Ga₂O₃, vacancy-mediated O self-diffusion, β-phase, charge state +2 / RPA+ on r²SCAN's orbitals (remark: not checked against measurements) / E_mig for a single NN jump of 2.61 Å 1.67 eV
monoclinic NbAlO₄ [C2/m], V_Nb⁰, Nb-rich / r²SCAN / energy of formation 14.52 eV
Li₂Rb₂SiO₄ [P1̄], N_O, atomic position 2i: 0.14, 0.36, 0.61 / r²SCAN with HSE06 band edges / (+/2+) thermodynamic transition level above the valence band edge 0.37 eV / (+/2+) thermodynamic transition level below the conduction band edge 5.36 eV / (0/+) thermodynamic transition level above the valence band edge 0.77 eV / (0/+) thermodynamic transition level below the conduction band edge 4.96 eV / (−/0) thermodynamic transition level above the valence band edge 2.91 eV / (−/0) thermodynamic transition level below the conduction band edge 2.81 eV
Ta₂SrO₆ [C2/m], (0 1 0) facet, Ta2SrO6 termination above Ta2SrO6 / r²SCAN / occupied surface-state energy referenced to the valence band top 0.48 eV / mean in-plane tensile surface stress 1.3 N/m